First-principles data

According to PET-OMAD-S (machine-learned potential), CGeSi2 (space group P3m1, trigonal) (+3% biaxial strain in the (0001) plane) has an energy relative to the unstrained cell of 16.16 meV/atom and a mean in-plane stress, positive in tension of 5.696 GPa.

At the PBEsol level, AlAs6Ga3In2 (space group P3m1, trigonal) (+1% biaxial strain in the (0001) plane) shows an energy relative to the unstrained cell of 1.926 meV/atom and a mean in-plane stress, positive in tension of 1.306 GPa.

At the PET-OMAD-S (machine-learned potential) level, As2Ca2OSr2 (space group Cmm2, orthorhombic) (-2% biaxial strain in the (100) plane) shows an energy relative to the unstrained cell of 7.211 meV/atom and a mean in-plane stress, positive in tension of -2.445 GPa.

At the MEAM (force field) level, Fe9Co7 (space group Pm-3m) (-2.4% uniaxial strain along [110]) shows an energy relative to the unstrained cell of 4.055 meV/atom and a uniaxial stress, positive in tension of -4.378 GPa.

At the r²SCAN+D3(BJ) level, CdMgO6Sn2 (space group R3, rhombohedral) (-1.2% biaxial strain in the (11-20) plane) (remark: doubtful: it includes the strain energy of another functional's geometry) shows an energy relative to the unstrained cell of -4.635 meV/atom.

At the PBEsol level, Ga7AlP6Sb2 (space group Pm) (-2% biaxial strain in the (001) plane) shows an energy relative to the unstrained cell of 8.025 meV/atom and a mean in-plane stress, positive in tension of -2.888 GPa.

According to MACE-MPA-0 (machine-learned potential), Ag6InSn (space group P4/mmm) (-4.5% biaxial strain in the (001) plane, other dimensions held) has an energy relative to the unstrained cell of 41.79 meV/atom and a mean in-plane stress, positive in tension of -8.991 GPa.

At the MACE-MPA-0 (machine-learned potential) level, CdSeTeZn (space group R3m, rhombohedral) (-2.4% biaxial strain in the (10-10) plane) shows an energy relative to the unstrained cell of 7.549 meV/atom and a mean in-plane stress, positive in tension of -1.673 GPa.

According to PET-MAD-S 1.6 (machine-learned potential), 10H-SZn (-0.8% biaxial strain in the (10-10) plane) has an energy relative to the unstrained cell of 0.993 meV/atom and a mean in-plane stress, positive in tension of -1.053 GPa.

At the SevenNet-0+D3(BJ) (machine-learned potential) level, Sb4SeTe5 (space group P1) (-1% biaxial strain in the (010) plane) shows an energy relative to the unstrained cell of 0.833 meV/atom and a mean in-plane stress, positive in tension of -0.447 GPa.

According to SevenNet-0 (machine-learned potential), a sheet of ZrSeTe (+1.5% biaxial strain in its plane) has an energy relative to the unstrained cell of 2.440 meV/atom and a mean in-plane stress, positive in tension of 0.573 N/m.

According to PET-MAD-S 1.6+D3(BJ) (machine-learned potential), BaCaTi2O6 (space group P4/mmm) (+1.5% biaxial strain in the (001) plane, other dimensions held) has an energy relative to the unstrained cell of 7.054 meV/atom and a mean in-plane stress, positive in tension of 6.066 GPa.

According to PBE, Al2LuO6Sc (space group P-3m1, trigonal) (+0.75% shear strain between [0001] and [1-100]) has an energy relative to the unstrained cell of 0.258 meV/atom and a shear stress of 1.014 GPa.

According to SevenNet-l3i5 (machine-learned potential), Si4TaW (space group C2/m, monoclinic) (+1.5% uniaxial strain along [100]) has an energy relative to the unstrained cell of 2.702 meV/atom and a uniaxial stress, positive in tension of 3.990 GPa.

According to SevenNet-l3i5+D3(BJ) (machine-learned potential), BiLaO3 (space group R3c, rhombohedral) (+2% uniaxial strain along [0001], other dimensions held) has an energy relative to the unstrained cell of 1.430 meV/atom and a uniaxial stress, positive in tension of 1.360 GPa.

At the PET-OMat-S+D3(BJ) (machine-learned potential) level, Cs2F6Ti (space group P-3m1, trigonal) (+2.4% uniaxial strain along [1-100]) shows an energy relative to the unstrained cell of 1.007 meV/atom and a uniaxial stress, positive in tension of 0.718 GPa.

At the PET-MAD-S 1.6+D3(BJ) (machine-learned potential) level, O6Pb2TiZr (space group P4mm, tetragonal) (-2% biaxial strain in the (100) plane) shows an energy relative to the unstrained cell of 7.574 meV/atom and a mean in-plane stress, positive in tension of -4.745 GPa.

At the PBEsol level, AgAl4Ni3 (space group Cmmm, orthorhombic) (-1.5% biaxial strain in the (001) plane) (remark: doubtful) shows an energy relative to the unstrained cell of 3.138 meV/atom.

According to PBEsol, Ag2GePbTe4 (space group Ama2, orthorhombic) (-0.8% biaxial strain in the (001) plane) has an energy relative to the unstrained cell of 0.588 meV/atom and a mean in-plane stress, positive in tension of -0.361 GPa.

According to GFN1-xTB (tight binding), Ge2Si2Sn (space group R3m, rhombohedral) (-3.6% biaxial strain in the (0001) plane, other dimensions held) has an energy relative to the unstrained cell of 33.22 meV/atom and a mean in-plane stress, positive in tension of -6.398 GPa.

According to Tersoff (force field), Ge9Si (space group Imm2, orthorhombic) (-1% biaxial strain in the (100) plane) has an energy relative to the unstrained cell of 2.563 meV/atom and a mean in-plane stress, positive in tension of -1.872 GPa.

At the SevenNet-0 (machine-learned potential) level, Bi2MgO6Ti (space group R-3, rhombohedral) (+0.5% biaxial strain in the (0001) plane) shows an energy relative to the unstrained cell of 0.474 meV/atom and a mean in-plane stress, positive in tension of 1.176 GPa.

At the PET-OMat-S (machine-learned potential) level, Al4CuNiW2 (space group P4/mmm, tetragonal) (+1.6% biaxial strain in the (001) plane) shows an energy relative to the unstrained cell of 6.165 meV/atom and a mean in-plane stress, positive in tension of 3.691 GPa.

At the PBEsol level, O6Si2Sn (space group C222, orthorhombic) (+1% uniaxial strain along [010]) shows an energy relative to the unstrained cell of 0.215 meV/atom and a uniaxial stress, positive in tension of 0.481 GPa.

At the PBEsol level, GaInO6Sc2 (space group Cm, monoclinic) (+2.4% biaxial strain in the (001) plane, other dimensions held) shows an energy relative to the unstrained cell of 13.46 meV/atom and a mean in-plane stress, positive in tension of 7.270 GPa.

According to PBE, BaBiHfNaO6 (space group F-43m, cubic) (-2.25% uniaxial strain along [110], other dimensions held) has an energy relative to the unstrained cell of 6.137 meV/atom and a uniaxial stress, positive in tension of -5.773 GPa.

According to PET-OMAD-S (machine-learned potential), alpha-GeTe (space group R3m, rhombohedral) (+1.5% biaxial strain in the (0001) plane) has an energy relative to the unstrained cell of 2.627 meV/atom and a mean in-plane stress, positive in tension of 1.067 GPa.

According to SevenNet-0 (machine-learned potential), antifluorite K2Se (-1.5% biaxial strain in the (001) plane) has an energy relative to the unstrained cell of 1.693 meV/atom and a mean in-plane stress, positive in tension of -0.467 GPa.

According to PBE, rock-salt BrNa (space group Fm-3m, cubic) (-0.75% biaxial strain in the (111) plane) has an energy relative to the unstrained cell of 0.569 meV/atom and a mean in-plane stress, positive in tension of -0.271 GPa.

According to BLYP, wurtzite OZn (-3% biaxial strain in the (0001) plane) has an energy relative to the unstrained cell of 17.05 meV/atom and a mean in-plane stress, positive in tension of -6.849 GPa.

At the PBE level, O8TiZr3 (space group Amm2, orthorhombic) (-1.5% uniaxial strain along [100], other dimensions held) shows an energy relative to the unstrained cell of 2.750 meV/atom and a uniaxial stress, positive in tension of -4.768 GPa.

According to PET-OMat-S (machine-learned potential), O2Si (space group P6222, hexagonal) (+2% biaxial strain in the (0001) plane) has an energy relative to the unstrained cell of 5.180 meV/atom and a mean in-plane stress, positive in tension of 2.923 GPa.